Q: What does DFT-PBEsol give for AlGaN2 (aluminum gallium nitride) in R-3m, #166 (at the lattice parameters of ScGaN2)?
A: The mean distance to the closest neighbouring atom is 2.160 Å and the mean distance between the aluminum site and the 6 closest atoms is 2.145 Å.

Q: What does DFT-r2SCAN give for intermetallic CaGa2 in P6_3/mmc, #194 (+2% biaxial strain in (0001), no Poisson relaxation)?
A: The mean distance to the closest neighbouring atom is 2.807 Å, the shortest Ga–neighbor distance in the first coordination shell is 2.701 Å and the distance from gallium to the furthest atom in its first coordination sphere is 3.403 Å.

Q: What does DFT-PBE give for intermetallic HfPd5 in F-43m, #216 (at the lattice parameters of HfNi5)?
A: The mean distance to the closest neighbouring atom is 2.492 Å and the mean distance between the Pd site and its first-shell neighbors is 2.535 Å.

Task: estimate the rev-vdW-DF2 result for Sc2Ge2Te5 in P-3m1, #164 (uniaxial strain ∥ [11-20]: +2.4%, transverse dimensions constant).
Answer: mean distance to the closest neighbouring atom 2.921 Å, shortest Te–neighbor distance in the first coordination shell 2.846 Å and distance from tellurium to the furthest atom in its first coordination sphere 3.097 Å

Task: estimate the DFT-PBEsol result for intermetallic Fe2Co2PdNi3 in Pmm2, #25 (sheared by +3% between the [100] and [010] axes).
Answer: mean distance to the closest neighbouring atom 2.457 Å, shortest Fe–neighbor distance in the first coordination shell 2.436 Å and distance from iron to the furthest atom in its first coordination sphere 2.579 Å

Q: What does PBE+D3(BJ) give for 2H-PbI2 in P-3m1, #164 (-2.25% biaxial strain in (0001), no Poisson relaxation)?
A: The mean distance to the closest neighbouring atom is 3.218 Å, the shortest Pb–neighbor distance in the first coordination shell is 3.218 Å and the distance from lead to the furthest atom in its first coordination sphere is 3.218 Å.

Q: What does DFT-PBE give for Ba2ZrVS6 (barium zirconium vanadium sulfide) in P-3m1, #164 (at the lattice parameters of Sr2ZrVS6)?
A: The mean distance to the closest neighbouring atom is 2.602 Å and the mean distance between the barium site and the 9 closest atoms is 3.344 Å.

Q: What does DFT-PBEsol give for W2CrAlN2 (tungsten chromium aluminum nitride) in P4mm, #99 (-1.5% biaxial strain in (001), no Poisson relaxation)?
A: The mean distance to the closest neighbouring atom is 2.151 Å, the shortest W–neighbor distance in the first coordination shell is 2.048 Å and the distance from tungsten to the furthest atom in its first coordination sphere is 2.191 Å.

Task: estimate the DFT-PBEsol result for a nanosheet of ZrSnSe2Te2 (-3% in-plane biaxial strain).
Answer: mean distance to the closest neighbouring atom 2.720 Å, vertical height h between the lowest and highest atoms 3.546 Å, shortest Sn–neighbor distance in the first coordination shell 2.724 Å and distance from tin to the furthest atom in its first coordination sphere 2.933 Å

Task: estimate the rev-vdW-DF2 result for GeSe in Cmcm, #63 (at the lattice parameters of SnSe).
Answer: mean distance to the closest neighbouring atom 2.500 Å and mean distance between the germanium site and the 5 closest atoms 2.915 Å

Q: What does DFT-r2SCAN give for Ti2GeSi3 in Aem2 (on the lattice of W2GeSi3)?
A: The mean distance to the closest neighbouring atom is 2.594 Å and the mean distance between the titanium site and the 10 closest atoms is 2.643 Å.

Q: What does DFT-PBEsol give for a nanosheet of PbTe (lead telluride)?
A: The mean distance to the closest neighbouring atom is 2.988 Å, the vertical height h between the lowest and highest atoms is 3.315 Å, the lattice parameter a is 4.546 Å and the mean distance between the tellurium site and the 5 closest atoms is 3.182 Å.

Task: estimate the DFT-PBEsol result for Al2GaBNAs3 in Amm2, #38 (at the lattice parameters of Al2GaBNP3).
Answer: mean distance to the closest neighbouring atom 1.959 Å and mean distance between the As site and its first-shell neighbors 2.034 Å

Q: What does DFT-PBEsol give for SnTe (tin telluride) in R-3m, #166 (at the lattice parameters of GeTe)?
A: The mean distance to the closest neighbouring atom is 2.971 Å and the mean distance between the tin site and the 6 closest atoms is 2.971 Å.

Q: What does DFT-r2SCAN give for rock-salt LiCl (biaxial ε∥ = -1%, (001) plane) (remark: doubtful)?
A: The mean distance to the closest neighbouring atom is 2.515 Å, the shortest Li–neighbor distance in the first coordination shell is 2.515 Å, the distance from lithium to the furthest atom in its first coordination sphere is 2.566 Å and the strain component in the direction normal to (001) is 1.005 %.

Q: What does DFT-PBEsol give for TaCr3VN5 (tantalum chromium vanadium nitride) in Cm, #8 (uniaxial strain ∥ [010]: +3.6%, transverse dimensions constant)?
A: The mean distance to the closest neighbouring atom is 2.014 Å, the shortest Ta–neighbor distance in the first coordination shell is 2.088 Å and the distance from tantalum to the furthest atom in its first coordination sphere is 2.152 Å.

Q: What does DFT-PBEsol give for a sheet of GeBiSbSe4?
A: The mean distance to the closest neighbouring atom is 2.775 Å, the vertical height h between the lowest and highest atoms is 10.37 Å, the lattice parameter a is 3.985 Å and the mean distance between the Se site and its first-shell neighbors is 2.886 Å.

Q: What does DFT-PBE give for intermetallic Fe4Co3Ni in I4/mmm, #139 (+2.4% biaxial strain in (100), no Poisson relaxation)?
A: The mean distance to the closest neighbouring atom is 2.481 Å, the shortest Co–neighbor distance in the first coordination shell is 2.475 Å and the distance from cobalt to the furthest atom in its first coordination sphere is 2.532 Å.

Q: What does DFT-PBE give for PbSi2 (lead silicide) in I-4m2, #119 (at the lattice parameters of SnSi2)?
A: The mean distance to the closest neighbouring atom is 2.503 Å and the mean distance between the lead site and the 4 closest atoms is 2.614 Å.

Q: What does DFT-PBEsol give for a nanosheet of PbSnO2 (lead tin oxide) (uniaxial Δa/a0 = -1.5%, with a the shortest lattice vector)?
A: The mean distance to the closest neighbouring atom is 2.249 Å, the vertical height h between the lowest and highest atoms is 2.381 Å, the shortest O–neighbor distance in the first coordination shell is 2.231 Å, the distance from oxygen to the furthest atom in its first coordination sphere is 2.302 Å and the in-plane strain perpendicular to the loading direction is 1.556 %.

Q: What does DFT-PBE give for MgHgSe2 (magnesium mercury selenide) in R3m, #160 (+1.6% biaxial strain in (0001), no Poisson relaxation)?
A: The mean distance to the closest neighbouring atom is 2.656 Å, the shortest Se–neighbor distance in the first coordination shell is 2.626 Å and the distance from selenium to the furthest atom in its first coordination sphere is 2.731 Å.

Task: estimate the DFT-PBEsol result for intermetallic AlPt in R-3m, #166 (at the lattice parameters of NiPt).
Answer: mean distance to the closest neighbouring atom 2.604 Å and mean distance between the aluminum site and the 12 closest atoms 2.642 Å

Q: What does DFT-PBE give for LuTaO4 in P-4m2 (remark: doubtful)?
A: The mean distance to the closest neighbouring atom is 2.077 Å and the mean distance between the lutetium site and the 4 closest atoms is 2.137 Å.

Task: estimate the DFT-PBEsol result for WZ InAs (-3% biaxial strain in (0001), no Poisson relaxation).
Answer: mean distance to the closest neighbouring atom 2.580 Å, shortest In–neighbor distance in the first coordination shell 2.580 Å and distance from indium to the furthest atom in its first coordination sphere 2.602 Å

Task: estimate the DFT-PBEsol result for SiGe3 in P3m1 (+3% biaxial strain in the (0001) plane, other dimensions held).
Answer: mean distance to the closest neighbouring atom 2.458 Å, shortest Ge–neighbor distance in the first coordination shell 2.433 Å and distance from germanium to the furthest atom in its first coordination sphere 2.494 Å

Q: What does DFT-PBE give for Ti2Ge2TeO in P4mm, #99 (at the lattice parameters of Zr2Ge2TeO)?
A: The mean distance to the closest neighbouring atom is 2.615 Å and the mean distance between the Ti site and its first-shell neighbors is 2.716 Å.

Task: estimate the DFT-PBEsol result for Ga7N2P5 in R3m, #160 (+1.5% biaxial strain in (0001), no Poisson relaxation).
Answer: mean distance to the closest neighbouring atom 2.202 Å, shortest Ga–neighbor distance in the first coordination shell 1.936 Å and distance from gallium to the furthest atom in its first coordination sphere 2.360 Å

Q: What does DFT-PBEsol give for Pt5NiGe3Si in Amm2 (+0.75% shear strain between [010] and [100])?
A: The mean distance to the closest neighbouring atom is 2.462 Å, the shortest Pt–neighbor distance in the first coordination shell is 2.409 Å and the distance from platinum to the furthest atom in its first coordination sphere is 2.979 Å.

Q: What does DFT-r2SCAN give for SnSiGe2 in Cm (+2% biaxial strain in the (001) plane, other dimensions held)?
A: The mean distance to the closest neighbouring atom is 2.488 Å, the shortest Si–neighbor distance in the first coordination shell is 2.409 Å and the distance from silicon to the furthest atom in its first coordination sphere is 2.494 Å.

Task: estimate the DFT-PBE result for Cu3HgC (copper mercury carbide) in Pm-3m, #221 (+2.4% biaxial strain in (001), no Poisson relaxation).
Answer: mean distance to the closest neighbouring atom 2.196 Å, shortest Cu–neighbor distance in the first coordination shell 2.004 Å and distance from copper to the furthest atom in its first coordination sphere 2.052 Å

Task: estimate the DFT-PBE result for Ba2TiSnO6 (barium titanium tin oxide) in P4/mmm, #123 (uniaxial strain ∥ [001]: +2.4%, transverse dimensions constant).
Answer: mean distance to the closest neighbouring atom 2.208 Å, shortest O–neighbor distance in the first coordination shell 2.012 Å and distance from oxygen to the furthest atom in its first coordination sphere 2.177 Å

Q: What does DFT-PBEsol give for ScPb2BiS6 in Fm-3m (on the lattice of ScPb2TaS6)?
A: The mean distance to the closest neighbouring atom is 2.589 Å and the mean distance between the bismuth site and the 6 closest atoms is 2.470 Å.